DFT results

With r2SCAN, we obtain for the point defect Zn_Al in rhombohedral aluminium trifluoride a d_min(Zn–F), q = 0 of 1.84 Å and a Δr(Zn) from the lattice site, q = 0 of 0.00 Å.

Calculations on the point defect Zn_i in sellaite (magnesium difluoride) with DD-RSH-CAM (remark: the guest may have taken a host atom's site) yield a d_min(Zn–F), q = +2 of 1.84 Å.